Formula	Symmetry	System	Theory	Specific surface energy [J m-2]
CoAgSi4	R-3m	(11-20) surface, film 5.7 angstroms in thickness	PBEsol	1.24